compound, symmetry, case, functional, remark, substitution energy [eV]
Sb2O5, Cmcm, "F dopant on an O site (site 3 of 3), 1-in-30 replacement", PBEsol+D3(BJ), doubtful: it includes the strain energy of another functional's geometry, -0.01
Sn5Ge2Si5, Pmm2, "As dopant on a Si site (site 4 of 5), 1-in-10 replacement", DFT (PBEsol), -, 0.15
RuSrO3, Imma, "N dopant on an O site (5-fold site), 1-in-18 replacement", r2SCAN meta-GGA, -, 2.69
NbW2MoSe8, P3m1, "In substituting for W (site 2 of 2), 1 in 8", r2SCAN meta-GGA, doubtful: it includes the strain energy of another functional's geometry, 3.97